Q: What does DFT-LDA give for PbGeSe2 (space group Pmn21)?
A: The calculated E_gap is 0.00 eV.

Task: estimate the GGA-PBEsol result for the (100) surface of ZrTiO4 (space group I-4m2) (3.9 Å film).
Answer: average nearest-neighbor distance 1.898 Å, film thickness (nucleus to nucleus) 3.207 Å and minimum nearest-neighbour distance 1.784 Å

Task: estimate the HSE06 hybrid DFT result for a sheet of W2S3Se (space group P2/m) (1 layer) (remark: doubtful).
Answer: ionisation energy 5.71 eV

Q: What does HSE06 hybrid DFT give for SnZn2Cd2Ge3O12 (space group R3)?
A: The calculated E_gap is 3.45 eV.